First-principles data

## Ba4As4Se11 (Pnnm, No. 58)
r2SCAN+rVV10 results
net spin moment: 0.0 Bohr magnetons per atom

## Ba6Si2O (P21/c, No. 14)
r2SCAN meta-GGA results
net spin moment: 0.0 Bohr magnetons per atom

## Hg17Mg18GeS36 (C2, No. 5)
r2SCANh results
net spin moment: 0.0 Bohr magnetons per atom

## LaCu7O12 (Im-3)
HSE06 hybrid DFT results
net spin moment: 0.0 Bohr magnetons per atom

## Hf3Sb (I-4, No. 82)
DFT (PBEsol) results
net spin moment: 0.0 Bohr magnetons per atom

## 1:2 ordered perovskite Nb2CaBa3O9
r2SCAN meta-GGA results
net spin moment: 0.0 Bohr magnetons per atom

## YAu3Ga2 (Imma)
r2SCAN meta-GGA results
net spin moment: 0.0 Bohr magnetons per atom

## GaInZnO4 (P21/m, No. 11)
r2SCAN+rVV10 results
net spin moment: 0.0 Bohr magnetons per atom

## CeNa2O3 (C2/c, No. 15)
r2SCAN meta-GGA results
net spin moment: 0.0 Bohr magnetons per atom

## CuNdS2 (P21/c, No. 14)
r2SCAN meta-GGA results
remark: 4f moments left out
net spin moment: 0.0 Bohr magnetons per atom

## Cu7PS6 (P213)
r2SCAN meta-GGA results
net spin moment: 0.0 Bohr magnetons per atom

## Sc5AsS4 (Immm, No. 71)
r2SCAN+rVV10 results
net spin moment: 0.0 Bohr magnetons per atom

## AgInS2 (P-4m2)
r2SCAN+rVV10 results
net spin moment: 0.0 Bohr magnetons per atom

## LuAg40Sb7S32 (Cm)
r2SCANh results
net spin moment: 0.0 Bohr magnetons per atom

## TiHf2O6 (P21/c, No. 14)
r2SCAN meta-GGA results
net spin moment: 0.0 Bohr magnetons per atom

## Y2Ru (Pnma)
r2SCAN meta-GGA results
net spin moment: 0.0 Bohr magnetons per atom